Within RPBE//rev-vdW-DF2, the reaction Co(tmeda)Cl2* → CoCl2* + tmeda* on Si-terminated CoSi2(111) precovered with 6.1 I per nm² (1.49 nm² cell, tmeda: tetramethylethylenediamine) (remark: the layer rearranges into a higher form than its reference, and a lower one may exist; the search may have missed a lower arrangement of the layer; getting through the layer probably has a higher barrier) is found to have a saddle-point energy with respect to the gaseous reactant of 2.57 eV.
NO adlayer/Al-terminated D0₂₃-ZrAl3(110) (cell cross-section 1.47 nm^2) was studied in RPBE//rev-vdW-DF2 (remark: not checked against measurements; the surface itself rearranges; at best metastable in rev-vdW-DF2; lies above a mixture of thinner and denser layers in rev-vdW-DF2), where its mean adsorption energy per adsorbate at 6.8 per nm² (negative values mean binding) equals -1.69 eV.
A Zn atom (bonded to 4 O at 1.95 to 2.00 Å) in amorphous mixed oxide of indium, gallium and zinc in the atomic proportions 2:1:2 (non-defective cell, melt-quench realization 7) was studied in r2SCAN with semicore states (remark: such values missed their lab check; a learned potential made the glass; the sign means little, as η is near 1), where its electric quadrupole interaction constant C_Q(⁶⁷Zn) equals 13.1 MHz.
Within r²SCAN, an O atom (bonded to 2 In and 1 Zn; 2.90 Å from the defect) at interstitial H (charge -1; as a hydroxyl; nearest metals Zn at 2.5 Å, Zn at 2.6 Å, In at 2.7 Å, In at 2.7 Å and In at 2.8 Å) in amorphous In-Zn oxide (In:Zn = 5:1) (remark: not checked against measurements; a learned potential made the glass; it may ionize in a larger cell; metals trap two of the electrons, and in HSE06 such forms are almost never as stable as charge +1; without the cell's charged background, about 0.2 eV higher per unit of positive charge; with the core hole its sign may differ) is found to have an O 1s binding energy shift in the initial-state approximation, relative to the O mean in the pristine film of -0.58 eV and an O 1s binding energy shift in the initial-state approximation, relative to the same atom without the defect of 0.08 eV.